Simulation summary

2H-molybdenum disulphide, Er incorporated on the Mo sublattice, 1-in-8 replacement by rVV10 (remark: doubtful) -> total spin magnetic moment of the cell 0.938 μB, largest atomic spin magnetic moment 2.741 μB
tetragonal BaMgLaRuO6 [I-4, #82], Rb incorporated on the Ba sublattice, 1-in-4 replacement by PBEsol (remark: not the ground state) -> total spin magnetic moment of the cell 11 μB, largest atomic spin magnetic moment 1.439 μB
hexagonal GeI2 (germanium diiodide) [P63mc, #186], Au incorporated on the Ge sublattice, 1-in-8 replacement by rVV10 -> total spin magnetic moment of the cell 1 μB, largest atomic spin magnetic moment 0.264 μB
rhombohedral Ag3TaSSe3 [R3m, #160], Mg incorporated on the Ag sublattice, 1-in-12 replacement by PBEsol -> total spin magnetic moment of the cell 0.926 μB, largest atomic spin magnetic moment 0.183 μB